{"formula": "clean W(110)", "case": "reaction [CH2O]* + Mo(NtBu)2(NMe2)2 → NMe2* + [CH2O]Mo(NtBu)2(NMe2)* (Mo(NtBu)2(NMe2)2 = bis(tert-butylimido)bis(dimethylamido)molybdenum) at a full inhibitor layer of trimethoxy(propyl)silane (bound by Si(nPr)(OMe)3 → SiC5H13O2* + CH2O* + ½ H2; 2.0 per nm²), less one molecule per cell,, 1.48 nm² surface unit cell, gas-phase pressure of 10 Pa", "xc": "transition-state theory on r2SCAN+rVV10", "remark": "not checked against measurements; an unconfirmed saddle; the product can fall back, so it assumes a further step that takes 1 s; the reference layer relaxed to a lower form; with estimated vibrations", "common logarithm of the net per-site reaction rate in s⁻¹ at 150 °C, competition from other reactions ignored": -3.5, "common logarithm of the net per-site reaction rate in s⁻¹ at 250 °C, competition from other reactions ignored": -2.6, "common logarithm of the net per-site reaction rate in s⁻¹ at 350 °C, competition from other reactions ignored": -5.0}
{"formula": "neutral Co atom interacting with a neutral Ta atom in vacuum", "case": "ΔE = E_pair − ΣE_atom, lowest electronic state identified", "xc": "scalar-relativistic MP2", "remark": "not checked against measurements; lacks spin-orbit coupling, which matters here", "interatomic potential energy U(r) at r = 1 Å [eV]": 120.9, "interatomic potential energy U(r) at r = 1.1 Å [eV]": 67.95}
{"formula": "hydrogenated amorphous silicon carbonitride (SiCN:H) with 39% H (modelled as Si36N22C28H54)", "case": "reaction Si-C + CH3OH → Si-OCH3 + H-C of one molecule with one Si-C bond, at one 1.87 Å bond picked as typical, with the attacked Si bonded to 1 N and 3 C, and the leaving C to 2 H and 2 Si at angles of 105°, 113° and 117° to the bond", "xc": "rev-vdW-DF2 on r2SCAN+rVV10 geometries", "remark": "barely checked against measurements; the glass is a bond-switching model; probably about 0.2 eV too low, to judge by coupled cluster on molecules", "transition state energy ETS (referenced to the free gas and pristine glass) [eV]": 2.37, "activation barrier ΔE‡ referenced to the molecule's most stable precursor state at the bond [eV]": 2.86}
{"formula": "am-InGaZnO4", "case": "Zn atom (bonded to 5 O at 1.91 to 2.13 Å), quenched structure 6, no defects", "xc": "HSE06 on r2SCAN geometries", "remark": "such values missed their lab check; a learned potential made the glass", "⁶⁷Zn quadrupolar coupling constant C_Q [MHz]": 18.8}
{"formula": "the reaction Mo(CH2CHCH2)Cp(CO)* → MoCp(CO)* + CH2CHCH2* on Mo(321)", "xc": "rev-vdW-DF2", "Mo-C bond length in the transition state (breaking bond) [Å]": 2.90, "magnitude of the imaginary vibrational wavenumber at the saddle point, slab kept rigid [cm^-1]": 155, "net QTAIM charge on the adsorbate in the transition state [e]": -2.77, "ZPE correction to Ea,fwd [eV]": -0.04}
{"formula": "amorphous SiO2 dried to 1.4 free OH per nm², with strained Si atoms exposed", "case": "reaction MoCl5 → MoCl4* + Cl* at a full inhibitor layer of aniline (bound by aniline → C6H6N* + H*; 1.4 per nm²), in-plane cell area 1.45 nm²", "xc": "r2SCAN+rVV10", "remark": "one patch of a glass that a learned potential made; the slab has a lower form", "transition-state Mo–O distance (reacting atoms) [Å]": 2.02, "transition-state Cl–Si distance (reacting atoms) [Å]": 2.25, "transition-state Mo–Cl distance (reacting atoms) [Å]": 2.57, "transition-state O–Si distance (reacting atoms) [Å]": 2.25}
{"formula": "gas-phase dissociative electron attachment e⁻ + W(O)Me → WMe + O⁻", "xc": "CCSD(T)//ωB97X-D3(BJ)", "remark": "not checked against measurements", "thermodynamic energy threshold E_thr at 0 K [eV]": 5.95}
{"formula": "monoclinic zirconia", "sg": "P21/c", "case": "oxygen divacancy (V_{O}–V_{O}), charge +1, spin 1/2, on the O site with 4 Zr at a mean 2.21 Å and the O site with 3 Zr at a mean 2.09 Å, about C1 symmetry, nucleus: Zr with 6 O at 2.03 to 2.26 Å, with the most spin", "xc": "DD-PBE0 on HSE06 geometries", "remark": "hardly checked against measurements for such a metal; the orbital term is left out, and may be large; the isotropic part lacks core polarization", "Zr-91 spin-dipolar hyperfine constant A_dip (A∥ = A_iso + 2A_dip) [MHz]": -12.9}
{"formula": "EtNH2 adsorbed on bare TiN(100)", "case": "associative (non-dissociative) adsorption at 0.86 nm⁻²", "xc": "vdW-DF2", "remark": "the same calculation in r2SCAN+rVV10 missed its lab check", "electronic adsorption energy ΔE_ads, exothermic negative [eV]": -0.96}
{"formula": "oxidative attack of HO2⁻ on the Si–Si bond of the Si(OH)3–SiH3 cluster model of Si in water", "case": "1 further explicit water, etchant at 1 mol/L, multistep oxidation", "xc": "LC-ωPBE-D3(BJ)/SMD//B3LYP-D4", "remark": "this method missed its lab check; with so few waters the separated reactants lie too high, so the etchant seems too reactive", "Gibbs free energy of the reactant complex relative to the separated reactants at 25 °C [kJ mol⁻¹]": -9.1, "Gibbs free energy change at 25 °C from the separated reactants to transition state 1 (Si-O bond-forming step) [kJ mol⁻¹]": 11.9, "ΔGIM relative to the sum of the isolated reactants (adduct intermediate, T = 25 °C) [kJ mol⁻¹]": 1.2, "Gibbs free energy change from the separate reactants to transition state 2 (Si–O bond formation, Si–Si and O–O bond rupture, H transfer) at 25 °C [kJ mol⁻¹]": 42.0, "ΔGPC relative to isolated reactants (T = 25 °C) [kJ mol⁻¹]": -543.4}
{"formula": "V_O–F complex near the a-SiO2/a-InGaZnO4 interface, model 2", "case": "0.5 angstroms inside the SiO2 (amorphous) from interface 2", "xc": "HSE06", "remark": "one site in one model; includes a wider rearrangement of the stack; not checked against measurements", "energy of reaction for passivation, atoms referenced to F2 molecules, Fermi energy at midgap of a-InGaZnO4 (negative = exothermic) [eV]": -4.16, "DFT reaction energy of HF passivation with 1/2 H2 by-product, EF at mid-gap in amorphous InGaZnO4 (negative values exothermic) [eV]": -1.26}
{"formula": "HfO2", "sg": "Pca21", "case": "vacancy of Hf next to interstitial H, in its lowest form at each charge", "xc": "DD-r2SCAN", "remark": "not checked against measurements", "relaxation volume for q = -3, EF at the VBM [Å^3]": 7.3, "relaxation volume in charge state -3 with the Fermi level at the conduction band minimum [Å^3]": 1.8, "dE_f/dε_∥ ((001) biaxial strain, tension positive, charge state -3, EF = E_VBM) [meV/%]": -89, "formation energy strain slope, uniaxial tension ∥ [100], q = -3, EF − E_VBM = 0 [meV/%]": 13}